KO3I (P21/m): calculated and measured properties

Static dielectric constant. Calculations give 7.167 with DFT-PBEsol. Experiment gives 16.9 (monoclinic, at 2 MHz).

Formation energy. Calculations give -0.809 eV/atom with AM05, -1.068 eV/atom with DFT-PBEsol, -0.959 eV/atom with DFT-r2SCAN and -1.143 eV/atom with MACE-MPA-0 (machine-learned potential). Experiment gives -508.2 kJ/mol, or -1.053 eV/atom (formation enthalpy, monoclinic, 298 K).

Density. Calculations give 3.66 g/cm³ with DFT-r2SCAN and 3.76 g/cm³ with DFT-PBEsol. Experiment gives 3.89 g/cm³ (monoclinic).